Calculated properties

Calculations on the reaction MoCp(CO)2(NO)(g) + 7/2 O3(g) → Mo(s) + 4 CO2(g) + 3 CO(g) + 1/2 N2(g) + 5/2 H2O(g) with ωB97M(2) with measured sublimation enthalpies (remark: the same calculation in ωB97M-V missed its lab check) yield a ΔHr at 298 K of -29.48 eV.
Calculations on the reaction Rh(EtCp)(CO)2(g) + 0.4565 (CH3)3CNH2(g) → Rh(s) + 1.196 cyclo[C(CHCH3)CHCHCHCH](g) + 2 HCHO(g) + 0.4565 HCN(g) with ωB97M-V with measured sublimation enthalpies (remark: this method missed its lab check) yield a ΔHr at 298 K of 3.07 eV.